Si in Fd-3m, interstitial Mg at the 90° Shockley partial, Burgers vector 1/6⟨112⟩, line along ⟨110⟩, glide plane (111), core structure: glide set, with the single-period reconstruction, one defect per 15.4 Å of line | r²SCAN (remark: not checked against measurements) | transition level above the bulk valence band (+2/+1, at the core) 0.21 eV | transition level above the bulk valence band (+2/+1, in the bulk) 0.58 eV
2H-aluminum nitride, H_i–Hf_Al, charge 0, Cs symmetry, local vibrational mode: the 3rd highest of 3 | PBEsol at r2SCAN's lattice | harmonic wavenumber 1251 cm-1
cobalt (Co) in P63/mmc, free-standing (0001) slab, 0.79 nm thick,, 4 atomic layers, with 9.6 N atoms/nm² adsorbed in an ordered layer on the top face, 300 K, current along [11-20] | r2SCAN on rescaled PBEsol geometries (remark: not checked against measurements; a lower magnetic state may have been missed) | ballistic conductance per width (Fermi level shifted by -0.2 eV) 8.58 G₀/nm | ballistic conductance per width (Fermi level shifted by -0.1 eV) 8.69 G₀/nm | ballistic conductance per width (Fermi level shifted by +0.1 eV) 7.90 G₀/nm | ballistic conductance per width (Fermi level shifted by +0.2 eV) 8.54 G₀/nm
m-hafnium oxide, Zr_Hf–F_O, charge 0, spin 1/2, on the O site with 3 Hf at a mean 2.08 Å, about C1 symmetry, nucleus: Hf with 7 O at 2.06 to 2.24 Å, 3.36 Å from the atom with the most spin | DD-PBE0 on HSE06 geometries | net spin on the atom (in its Voronoi cell) 0.062 electrons
product complex of the gas-phase reaction Hf(MeCp)2(CH3)2 + Si(OH)(CH3)(OSiH3)2 → Hf(OSi(CH3)(OSiH3)2)(MeCp)(CH3)2 + MeCpH, singlet; second reactant: a molecular model of a silanol beside a methyl; surface modeled: a low-k organosilicate; MeCpH: 1-methylcyclopentadiene | PBE0-D3(BJ)//ωB97X-D3(BJ) (remark: not checked against measurements) | enthalpy at 298 K relative to the separated reactants -45.6 kJ/mol
amorphous indium gallium zinc oxide with an atomic ratio of In:Ga:Zn = 2:3:1, O atom (bonded to 2 Ga and 2 Zn at 1.85 to 2.19 Å), defect-free, quenched sample 4 | r²SCAN (remark: such values missed their lab check; a learned potential made the glass) | quadrupole coupling C_Q of ¹⁷O -2.07 MHz | field-gradient asymmetry η 0.61
bixbyite indium oxide, F_i–Mo_In, charge 0, spin 1, on the In site with 6 O at a mean 2.19 Å, about C1 symmetry, nucleus: In with 6 O at 2.17 to 2.22 Å, 3.39 Å from the atom with the most spin | HSE06 (remark: the isotropic part lacks core polarization) | principal ¹¹⁵In hyperfine value (smallest in size) 105 MHz | principal ¹¹⁵In hyperfine value (middle in size) 105 MHz | principal ¹¹⁵In hyperfine value (largest in size) 109 MHz
indium zinc oxide (amorphous, 5 In per 1 Zn), In atom (neighbours O at 2.13, 2.15, 2.15 and 2.19 Å; H at 2.01 Å; nearest metal Zn at 3.01 Å; 1.67 Å from the defect) at an O vacancy holding one H (charge -1; as H on metal; the missing O was bonded to 3 In; nearest metals In at 1.7 Å, In at 2.0 Å, In at 2.3 Å, In at 2.9 Å and Zn at 3.4 Å) | HSE06 ΔSCF on r2SCAN geometries (remark: not checked against measurements; a learned potential made the glass; the structure isn't a minimum in HSE06; it may ionize in a larger cell; metals trap two of the electrons, and in HSE06 such forms are almost never as stable as charge +1; without the cell's charged background, about 0.2 eV higher per unit of positive charge) | core-level In 3d binding-energy shift (relative to its element's mean in the defect-free film) 0.43 eV
amorphous InGaZnO4 (cooled at 270 K/ps), metal with a share of the trapped electrons at an O vacancy holding one H (charge -1; with two electrons trapped on metals) | r2SCAN ΔSCF (remark: not checked against measurements; a learned potential made the glass; most sites may ionize in a larger cell; most sites include a lasting rearrangement of the glass; most sites are probably less stable than at charge +1) | scatter (1σ) of the core-level Zn 2p binding-energy shift (over 11 sites where that is Zn) 0.43 eV
gaseous B(O)H, name: hydridooxoboron | G0W0@ωB97X-D3(BJ)//ωB97X-D3(BJ) | binding energy of occupied level 1 (counted from the highest, with levels of like energy grouped) 13.6 eV | binding energy of occupied level 2 (counted from the highest, with levels of like energy grouped) 15.2 eV | binding energy of occupied level 3 (counted from the highest, with levels of like energy grouped) 17.5 eV
α-Al2O3(0001) hydroxylated to 15.3 bridging OH/nm², reaction O-H* + O-Y(OH)2* → (O)2Y(OH)* + H2O (condensation; following O-H* + YCp3 → O-Y(C5H5)2* + CpH and then O-Y(C5H5)2* + H2O → O-Y(C5H5)(OH)* + CpH and then O-Y(C5H5)(OH)* + H2O → O-Y(OH)2* + CpH; the grafted Y is bonded to one O and two OH of the surface), 1.37 nm² cell | r2SCAN+rVV10 (remark: not checked against measurements) | activation barrier 0.63 eV | reverse barrier (from the adsorbed products) 0.02 eV | overall barrier (largest rise from any state to a later one, desorption included) 1.63 eV
SiH3SiH2SiH2 adsorbed on Si-terminated IrSi(011) (axes b < a < c) precovered with 2.5 CH2CHCH2 per nm², 1.57 nm² cell | rev-vdW-DF2 (remark: the layer rearranges into a higher form than its reference, and a lower one may exist; an adsorbate has partly split; an adsorbed state may be short-lived) | net Bader charge on the adsorbate 0.78 e | work function change on adsorption 0.09 eV | highest harmonic wavenumber of the adsorbate 2109 cm-1
(001)-oriented anatase TiO2/SiO2 superlattice, 2 and 1 cation planes in turn, stress-free, space group C2/c | HSE06 on r2SCAN+rVV10 geometries (remark: not checked against measurements) | calculated band gap 3.7 eV
Al(CH3)2Cl(ads) → Al(CH3)Cl(ads) + CH3(ads) on the Al-terminated (110) surface of Al3Ti at a N(CH3)2 precoverage of 3.6 nm⁻², 1.4 nm² cell | rev-vdW-DF2 (remark: this method missed its lab check on clean surfaces' barriers; an adsorbed state may be short-lived; the layer rearranges into a higher form than its reference, and a lower one may exist; no saddle, as the path falls straight to the products) | energy of the proposed path's top above the adsorbed reactant 0.21 eV
P on Si's site near the interface of SiO2 on Si(001) (model 3), 1.5 Å into the amorphous SiO2 from interface 2, at a site bonded to 4 O | HSE06 (remark: one site in one model; this method missed its lab check) | isotropic Si-29 hyperfine coupling of the atom with the most spin (charge state 0) -636.8 MHz
α-cristobalite SiO2(101) with 4.9 single silanols per nm², band of the antisymmetric deformation of CH3 bonded to C (12 modes per cell) at the reacting site after the step O-H* + Hf(OiPr)4 → O-Hf(OiPr)3* + iPrOH, 1.6 nm² cell | r2SCAN+rVV10 (remark: such values missed their lab check in r2SCAN+rVV10; the product may have lower forms) | harmonic wavenumber of the band's lowest mode 1462 cm-1 | harmonic wavenumber of the band's highest mode 1496 cm-1
elementary step chd* → cyclo[CH2CHCHCHCHCH]* + H* on Rh(111) with coadsorbed CH2CHCH2 at 3.0 per nm², 1.01 nm² cell, chd: 1,3-cyclohexadiene | r2SCAN+rVV10//rev-vdW-DF2 (remark: the same calculation in rev-vdW-DF2 missed its lab check on clean surfaces' barriers; the barrier may be too high, as the path starts above the reactants' lowest state; the layer rearranges into a higher form than its reference, and a lower one may exist; the slab's lower magnetic state isn't used; the clean surface's value is doubtful) | energy of the transition state less that on the clean surface, both relative to the gas 1.21 eV
In substituting for one Ru atom in the first layer of the Ru(10-11) surface | rev-vdW-DF2 (remark: this method missed its lab check on pure metals) | substitution energy (In taken from gaseous InH3 minus 3/2 H2, Ru returned to solid Ru) -3.58 eV | segregation energy (from the like site 4.4 Å deep, negative if this site is favored) -2.57 eV
4H-SiC in P63mc, Si on C's site next to vanadium (V, which isn't a vacancy) on Si's site, 4H polytype, charge +3, Cs symmetry | PBEsol at r2SCAN's lattice | bond length Si-C (the shortest at the defect) 1.772 Å
rutile tin dioxide in P42/mnm, Sb_Sn–Al_Sn, charge +1, spin 1/2, about C1 symmetry, nucleus: Sn with 6 O at 2.06 to 2.09 Å, 3.67 Å from the atom with the most spin | PBEsol on HSE06 geometries (remark: the isotropic part lacks core polarization) | isotropic ¹¹⁹Sn hyperfine coupling a 43.4 MHz | axial ¹¹⁹Sn hyperfine coupling b (A∥ = a + 2b) -0.29 MHz
(0001) face of wurtzite-structure ZnO after hydroxylation, carrying 5.6 OH bridges per nm², surface O atom (bonded to 2 H and Zn; donating an H bond to O; 0.6 Å above the adsorbate-free surface's top heavy atom) beside reacted TaCl5 (split into Cl4Ta (on O and Zn) and Cl (on Zn)), coverage 0.92 per nm² | HSE06 ΔSCF on r2SCAN+rVV10 geometries (remark: its lab check passed, but had no case like this; the slab has an unscreened polarization field; the slab's own field lowers the top's lines by roughly 0.2 eV against the substrate's; other products may be lower) | core-level O 1s binding energy (from the vacuum level of the adsorbate-free surface, calibrated to one measured line) 536.86 eV | core-level O 1s binding-energy shift (relative to the substrate's own line) 3.74 eV
amorphous Ga-Zn oxide (Ga:Zn = 1:1), O atom (of a hydroxyl; neighbours Ga at 1.92 Å (which has 4 O), Ga at 1.95 Å (4 O); H at 0.974 Å; 0.97 Å from the defect) at an O vacancy holding two H (charge +2; as one H on metal and a hydroxyl; the missing O was bonded to 2 Ga and 1 Zn; nearest metals Ga at 1.9 Å, Ga at 1.9 Å, Ga at 3.5 Å, Zn at 3.8 Å and Ga at 3.8 Å) | HSE06 ΔSCF on r2SCAN geometries (remark: a learned potential made the glass; includes a lasting rearrangement of the glass; without the cell's charged background, about 0.2 eV higher per unit of positive charge) | core-level O 1s binding-energy shift (relative to its element's mean in the defect-free film) 1.94 eV
bilayer of a-ZrO2 on top of a-Al2O3, O atom (bonded to 3 Zr at 1.99 to 2.64 Å; 1.6 Å from the defect's centre; 3.4 Å into the amorphous ZrO2 from the interface) at an O vacancy (charge +2; 4.2 Å into the amorphous ZrO2 from the interface) in a stack | r2SCAN ΔSCF on HSE06 geometries (remark: atoms' shifts narrowly missed their lab check; one small model of the interface; includes a wider rearrangement of the stack; atoms move off their sites) | core-level O 1s binding-energy shift (relative to the mean line inside the amorphous ZrO2 without the defect) -0.03 eV
H/Ge(111), reaction GeH4(g) + H* → GeH3* + H2(g) (exchange with a surface group; the molecule's Ge atom gives one of its own H atoms to the leaving group, and takes the surface's) at a surface Ge atom, 1.25 nm² cell | ωB97M-V//r2SCAN+rVV10 with a CCSD(T) cluster correction (remark: not checked against measurements) | adsorption energy before reaction (negative if bound) -0.16 eV | reaction energy (from the separated reactants to the separated products) -0.44 eV | reaction energy (from the separated reactants to the adsorbed products, before desorption) -0.48 eV | desorption energy of the gaseous product 0.04 eV
second transition state of Ta-O bond breaking during aqueous etching of Ta2O5 with H3PO4 (modeled by the TaO(OH)2-OTaO(OH)2 cluster), 6 further explicit waters, etchant at 1 mol/L, a path on which the metal first binds the new group; at this point: H transfer | B3LYP-D4/C-PCM | Ta-O distance (bond to the leaving group) 2.074 Å | magnitude of the imaginary frequency 580 cm-1
Ta5N6 in P63/mcm, C migration by the interstitial mechanism, at rest C takes a site of N and pushes that atom out | RPBE on rescaled r2SCAN geometries (remark: not checked against measurements; the real crystal is probably full of vacancies, unlike this ideal one) | migration barrier for diffusion in three dimensions (without zero-point energy) 3.38 eV | migration barrier for diffusion in three dimensions (with zero-point energy from r2SCAN) 3.35 eV
amorphous H12Si108 (a-Si:H, 10 at.% H), reaction Si-H + NH3 → Si-NH2 + H2 of one molecule with one Si-H bond, at one 1.5 Å bond picked as typical, with the attacked Si bonded to H at 1.50, Si at 2.33, Si at 2.35 and Si at 2.48 Å, and the leaving H to 1 Si | rev-vdW-DF2 on r2SCAN+rVV10 geometries (remark: the same calculation in r2SCAN+rVV10 missed its lab check on reaction energies; a learned potential made the glass; some cells of the glass have a lower form) | reaction energy (from the free gas and the empty glass, with the by-product removed to the gas, negative if favourable) -0.08 eV
O interstitial near the o-Hf0.5Zr0.5O2(100)/a-SiO2 interface, 0.2 Å into the orthorhombic Hf0.5Zr0.5O2 from interface 1, bonded to 1 Hf + 2 Zr at charge +1, bonded to 1 Hf + 2 Zr at charge -2 | HSE06 (remark: one site in one model; the defect moves or rebonds away from this site; this method missed its lab check; includes rebonding) | mass-weighted displacement ΔQ between the charge states (0/-2) 11.9 amu^½ Å
tantalum (Ta) in Im-3m, solute Hf atoms | PBEsol on r2SCAN geometries (remark: the same calculation in r2SCAN missed its lab check on differences between solutes) | equilibrium activation energy of diffusion by vacancies, from its most stable site 3.69 eV
indium zinc oxide (amorphous, 2 In per 1 Zn), O atom (bonded to 2 In and 2 Zn; 3.42 Å from the defect) at an O vacancy holding one H (charge +1; as H on metal; the missing O was bonded to 1 In and 2 Zn; nearest metals Zn at 1.9 Å, In at 1.9 Å, Zn at 2.4 Å, In at 3.4 Å and In at 3.5 Å) | r²SCAN (remark: not checked against measurements; a learned potential made the glass; without the cell's charged background, about 0.2 eV higher per unit of positive charge; with the core hole its sign may differ) | initial-state O 1s binding-energy shift (relative to its element's mean in the defect-free film) 0.38 eV | initial-state O 1s binding-energy shift (relative to the same atom without the defect) 0.15 eV
HBr adsorbed on Pt(111), with a quarter layer of O in fcc hollows (2×2), coverage 0.94 per nm², intact | r2SCAN+rVV10 (remark: at best metastable, as a reacted form is lower in r2SCAN+rVV10) | shortest bond from adsorbate Br to surface Pt 2.69 Å | shortest hydrogen bond (Br-H···O, from the adsorbate's H to the acceptor) 2.04 Å | largest change in Br-H bond length on adsorption 0.026 Å
single interstitial Ir atom in a-SiOCN:H with 11% H, mean over cells' lowest sites | r²SCAN (remark: not checked against measurements; the glass is a bond-switching model; inside a band) | transition level above valence band (+2/+1) -0.28 eV